Q: What does r2SCAN molecular dynamics give for the recoil ejection of C from the surface of 4H-SiC(0001), with one H on each top Si atom (kick 50° from the outward normal at a random open azimuth to the C atom, which has 4 C-Si bonds to the surface and lies 2.10 Å below the highest atom, 0.98 nm² cell at 0 K, one trajectory after a recoil of 21.06 eV)?
A: The restoring force F acting on the recoiling C atom at 4.67 fs is 5.93 eV/Å, the restoring force F acting on the recoiling C atom at 10.02 fs is 0.75 eV/Å, the restoring force F acting on the recoiling C atom at 16.2 fs is 1.49 eV/Å, the restoring force F acting on the recoiling C atom at 22.5 fs is 2.15 eV/Å, the restoring force F acting on the recoiling C atom at 28.93 fs is 1.52 eV/Å and the restoring force F acting on the recoiling C atom at 37.51 fs is 1.73 eV/Å.